DFT results

When InGaZnO4 (R3m) with Lu on 25% of the Zn sites (3.1×10²¹ cm⁻³) (crystal with Ga and Zn in separate layers, periodic array of neutral dopants, at the undoped r2SCAN lattice, site symmetry 3m) is calculated with r2SCAN (remark: not checked against measurements), the average bond length around Lu is 2.068 Å, the length of the shortest bond to lutetium is 2.067 Å, the largest distance from Lu to a nearest neighbor is 2.071 Å, the off-site displacement of the lutetium atom is 0.04 Å and the average first-nearest-neighbor (1NN) distance at the host site prior to substitution is 1.987 Å.